Computed values

PBE0-D3(BJ)//ωB97X-D3(BJ) run on gaseous Ru(CO)2(tBu-dad), name: dicarbonyl(1,4-di-tert-butyl-1,4-diazabutadiene)ruthenium (remark: not checked against measurements; a ground state's spin is unsure) finished: vertical ionization energy = 6.01 eV, adiabatic ionization energy = 5.80 eV, vertical electron affinity = 1.50 eV, adiabatic electron affinity = 1.70 eV
B2GP-PLYP-D3(BJ)//ωB97X-D3(BJ) run on gaseous WCl5(OSiMe3), name: pentachloro(trimethylsiloxo)tungsten (remark: not checked against measurements) finished: vertical ionization energy = 10.35 eV, vertical electron affinity = 3.27 eV, adiabatic electron affinity = 3.56 eV, anion vertical detachment energy = 3.72 eV
PBE0-D3(BJ)//ωB97X-D3(BJ) run on gaseous RhCp(NCMe), name: (acetonitrile)(cyclopentadienyl)rhodium (remark: not checked against measurements) finished: vertical ionization energy = 7.43 eV, adiabatic ionization energy (the cation is rearranged) = 6.00 eV, vertical electron affinity = 0.73 eV, anion vertical detachment energy = 1.42 eV
PBE0-D3(BJ)//ωB97X-D3(BJ) run on gaseous SeH(NEt2), name: (diethylamido)hydridoselenium (remark: not checked against measurements) finished: vertical ionization energy = 8.62 eV, adiabatic electron affinity (the anion is in loosely held pieces) = 0.62 eV, anion vertical detachment energy (the anion is in loosely held pieces) = 2.53 eV
ωB97M-V//ωB97X-D3(BJ) run on gaseous La(iPr-fmd)3, name: tris(N,N'-diisopropylformamidinato)lanthanum (remark: not checked against measurements) finished: vertical ionization energy = 7.17 eV, adiabatic ionization energy = 6.76 eV
CCSD(T)//ωB97X-D3(BJ) run on gaseous Rh(dmae), name: (2-dimethylaminoethoxo)rhodium (remark: not checked against measurements; a ground state's spin is unsure) finished: vertical ionization energy = 6.43 eV, adiabatic ionization energy = 6.18 eV, adiabatic electron affinity = 0.49 eV, anion vertical detachment energy = 0.69 eV
CCSD(T)//ωB97X-D3(BJ) run on gaseous GeCl2(NEtMe), name: dichloro(ethylmethylamido)germanium (remark: not checked against measurements) finished: vertical ionization energy = 8.14 eV, vertical electron affinity = 2.19 eV, adiabatic electron affinity = 3.05 eV, anion vertical detachment energy = 3.91 eV
ωB97M-V//ωB97X-D3(BJ) run on gaseous ZrPh(OMe)3, name: trimethoxo(phenyl)zirconium (remark: not checked against measurements) finished: vertical ionization energy = 8.51 eV, adiabatic ionization energy (the cation is rearranged) = 7.64 eV
r²SCAN-D4//ωB97X-D3(BJ) run on gaseous Ti(NHtBu)(OMe)3, name: (tert-butylamido)trimethoxotitanium (remark: not checked against measurements) finished: vertical ionization energy = 7.82 eV, adiabatic ionization energy = 7.13 eV, adiabatic electron affinity = 0.10 eV, anion vertical detachment energy = 0.73 eV
r²SCAN-D4//ωB97X-D3(BJ) run on gaseous YCl3(PMe3), name: trichloro(trimethylphosphine)yttrium (remark: not checked against measurements) finished: vertical ionization energy = 9.48 eV, adiabatic ionization energy = 8.37 eV, adiabatic electron affinity = 0.68 eV, anion vertical detachment energy = 1.22 eV
ωB97M-V//ωB97X-D3(BJ) run on gaseous Hf(NHtBu)(OMe)3, name: (tert-butylamido)trimethoxohafnium (remark: not checked against measurements) finished: vertical ionization energy = 8.05 eV, adiabatic ionization energy = 7.50 eV
CCSD(T)//ωB97X-D3(BJ) run on gaseous SiF4(NHMe2), name: (dimethylamine)tetrafluorosilicon (remark: not checked against measurements) finished: vertical ionization energy = 11.93 eV, adiabatic ionization energy (the cation is in loosely held pieces) = 8.58 eV
r²SCAN-D4//ωB97X-D3(BJ) run on gaseous WF5(NiPr2), name: (diisopropylamido)pentafluorotungsten (remark: not checked against measurements) finished: vertical ionization energy = 9.38 eV, vertical electron affinity = 1.77 eV, adiabatic electron affinity = 2.21 eV, anion vertical detachment energy = 2.54 eV
ωB97M-V//ωB97X-D3(BJ) run on gaseous Sb(SMe)3, name: tris(methanethiolato)antimony (remark: not checked against measurements) finished: vertical ionization energy = 8.45 eV, adiabatic ionization energy = 8.01 eV, adiabatic electron affinity = 0.75 eV, anion vertical detachment energy = 2.10 eV
PBE0-D3(BJ)//ωB97X-D3(BJ) run on gaseous Fe(NO)2, name: dinitrosyliron (remark: not checked against measurements) finished: vertical ionization energy = 8.49 eV, adiabatic electron affinity = 1.59 eV, anion vertical detachment energy = 1.66 eV
r²SCAN-D4//ωB97X-D3(BJ) run on gaseous ScH(NMe2)2, name: bis(dimethylamido)hydridoscandium (remark: not checked against measurements) finished: vertical ionization energy = 7.38 eV, adiabatic ionization energy = 7.23 eV, adiabatic electron affinity = 0.43 eV, anion vertical detachment energy = 0.62 eV